DFT results

At the r2SCAN+U level, Li₄CuTeO₆ (C2) shows a theoretical direct band gap of 2.29 eV and a theoretical band gap in the presence of spin-orbit coupling of 2.24 eV.

According to hybrid DFT (HSE06), Cs₂AgF₃ (C2/c) has a theoretical direct band gap of 4.36 eV and a theoretical band gap in the presence of spin-orbit coupling of 4.32 eV.

At the r2SCAN+rVV10 level, BaPb5Te6 (C2/m) shows a theoretical direct band gap of 1.39 eV and a theoretical band gap in the presence of spin-orbit coupling of 0.63 eV.

According to hybrid DFT (HSE06), K₃LaSi₂O₇ (P6₃/mmc) has a theoretical direct band gap of 5.05 eV and a theoretical band gap in the presence of spin-orbit coupling of 5.05 eV.

At the r2SCAN+rVV10 level, NH₄NaS (R3̄m) shows a theoretical direct band gap of 3.57 eV.

According to hybrid DFT (HSE06), CsSc2Cl7 (P21/m) has a theoretical direct band gap of 4.81 eV and a theoretical band gap in the presence of spin-orbit coupling of 4.68 eV.

At the hybrid DFT (HSE06) level, CsYMnS₃ (Cmcm) shows a theoretical direct band gap of 3.18 eV.

At the GW (G0W0@r2SCAN) level, CaMg₂Sb₂ (P3̄m1) shows a theoretical direct band gap of 2.50 eV, a spectral weight of the quasiparticle peak at the VBM of 0.78, a QP weight at the CBM of 0.78, a theoretical band gap in the presence of spin-orbit coupling of 1.68 eV and a theoretical lowest direct bandgap including spin-orbit interaction of 2.34 eV.